First-principles data

ordered Nb3Al0.5In0.5 [No. 200], neutral Al vacancy defect, 32 atoms per supercell, pure elements as reference
functional: DFT (r2SCAN)
formation energy: 4.3 eV

fluorite-type NbH2 [Fm-3m], neutral Nb vacancy, 48-atom cell, Nb-rich
functional: TPSS
remark: doubtful: it includes the strain energy of another functional's geometry
formation energy: 1.6 eV

Cu2GeMgTe4 [No. 82], neutral interstitial Li atom, 32 atoms per supercell, pure elements as reference
functional: DFT-PBEsol
formation energy: -0.9 eV

Li2NbO6Ta [No. 146], neutral Li vacancy defect (site 1 of 2), 40 atoms per supercell, pure elements as reference
functional: DFT-PBEsol
formation energy: 5.2 eV

CHf5N5Ta [No. 156], neutral N vacancy defect (site 1 of 5), 36 atoms per supercell, pure elements as reference
functional: SevenNet-l3i5 (machine-learned potential)
formation energy: 2.1 eV

C4NbSi3 [No. 156], neutral C vacancy defect (site 1 of 4), 32 atoms per supercell, pure elements as reference
functional: DFT-PBE
formation energy: 3.0 eV

ordered Si0.5Sn0.25Ge0.25 [No. 25], neutral Si vacancy defect (next to 4 Ge), 24 atoms per supercell, pure elements as reference
functional: DFT-PBEsol
formation energy: 2.3 eV

Ge4SeSnTe4 [No. 8], neutral Te vacancy defect (site 4 of 4), 30 atoms per supercell, pure elements as reference
functional: optB88-vdW
remark: doubtful: it includes the strain energy of another functional's geometry
formation energy: 2.3 eV

Cd3S2Se [No. 8], neutral Cd vacancy defect (site 5 of 6), 36 atoms per supercell, pure elements as reference
functional: DFT-PBEsol
formation energy: 3.8 eV

InGaPSb [R3m], neutral Ga-on-In antisite, under -0.75% of biaxial strain in the (0001) plane (on the ordered crystal's own axes), 28-atom cell, from the pure elements
functional: MACE-MPA-0 (machine-learned potential)
formation energy: -0.2 eV

Se2Sn3Te [No. 71], neutral Sn vacancy defect (site 2 of 2), 30 atoms per supercell, pure elements as reference
functional: DFT (r2SCAN)
remark: doubtful
formation energy: 0.1 eV

N5NbTi4 [No. 12], neutral Ti vacancy defect (site 1 of 2), 30 atoms per supercell, pure elements as reference
functional: DFT (r2SCAN)
formation energy: 2.7 eV

Pd6ZnPb [P4/mmm], neutral Pd vacancy (site 2 of 2), 32-atom cell, from the pure elements
functional: PET-OMAD-S (machine-learned potential)
formation energy: 1.0 eV

InN6Sc5 [No. 164], neutral Sc vacancy defect (site 1 of 3), 36 atoms per supercell, pure elements as reference
functional: DFT (r2SCAN)
formation energy: 10.2 eV

Cd5S2Se2Te [No. 119], neutral Se vacancy defect, 30 atoms per supercell, pure elements as reference
functional: DFT-PBEsol
formation energy: 2.7 eV

ordered Ge0.5Si4.5C2 [No. 8], neutral C vacancy defect (site 1 of 4), 42 atoms per supercell, pure elements as reference
functional: DFT (r2SCAN)
formation energy: 1.7 eV

W2C [Pbcn], neutral C vacancy, 24-atom cell, W-rich
functional: PET-OMAD-S (machine-learned potential)
formation energy: 0.6 eV

As2GaIn2P [No. 156], neutral P vacancy defect, 24 atoms per supercell, pure elements as reference
functional: DFT-PBEsol
formation energy: 2.3 eV

AgAl6 [No. 12], neutral Ag on the Al site (next to 3 Ag and 9 Al), aluminum-rich, 28 atoms/cell
functional: DFT (r2SCAN)
remark: doubtful: it includes the strain energy of another functional's geometry
formation energy: -0.3 eV

silver, neutral interstitial Ag, 27 atoms per supercell, pure elements as reference
functional: PET-OMat-S (machine-learned potential)
formation energy: 3.9 eV

Cd2S3Zn [No. 44], neutral Cd vacancy defect, 30 atoms per supercell, pure elements as reference
functional: PET-OMat-S (machine-learned potential)
formation energy: 3.9 eV

potarite (PdHg) [P4/mmm], neutral Pd-on-Hg antisite, 32-atom cell, Pd-rich
functional: DFT-PBE
formation energy: -0.4 eV

9R Li [R-3m], neutral Li vacancy (site 1 of 2), 48-atom cell, from the pure elements
functional: MEAM (force field)
formation energy: 0.5 eV

IrO4W [No. 109], neutral Ir vacancy defect, 24 atoms per supercell, pure elements as reference
functional: r2SCAN+SOC
remark: doubtful: it includes the strain energy of another functional's geometry
formation energy: -1.7 eV

Sn2Si7C [P1], neutral Sn vacancy (site 2 of 2), 30-atom cell, from the pure elements
functional: RPBE
remark: doubtful: it includes the strain energy of another functional's geometry
formation energy: 0.4 eV

CGeSi2 [No. 115], neutral interstitial H atom, 32 atoms per supercell, pure elements as reference
functional: DFT-PBE
formation energy: 0.7 eV

manganese aluminate spinel, neutral Mn vacancy defect, 56 atoms per supercell, pure elements as reference
functional: DFT (r2SCAN)
formation energy: 5.3 eV

GeHf2O8Sn [No. 35], neutral Hf vacancy defect (site 2 of 2), 24 atoms per supercell, pure elements as reference
functional: MACE-MPA-0 (machine-learned potential)
formation energy: 16.0 eV

tin disulfide [No. 122], neutral S vacancy defect, tin-rich, 30 atoms/cell
functional: PET-MAD-S 1.6 (machine-learned potential)
remark: doubtful: it relaxed to a cell whose proportions differ from the given one's by over 8%
formation energy: 0.5 eV

Li3Pb [No. 225], neutral Li vacancy defect (next to 8 Li), lead-rich, 32 atoms/cell
functional: MACE-MPA-0 (machine-learned potential)
formation energy: 0.5 eV

ordered W0.25Mo0.75S2 [No. 25], neutral Mo vacancy defect (site 1 of 3), 24 atoms per supercell, pure elements as reference
functional: DFT (LDA)
remark: doubtful: it includes the strain energy of another functional's geometry
formation energy: 7.1 eV

IrPt [No. 166], neutral Ir vacancy defect, platinum-rich, 32 atoms/cell
functional: MACE-MPA-0 (machine-learned potential)
formation energy: 1.4 eV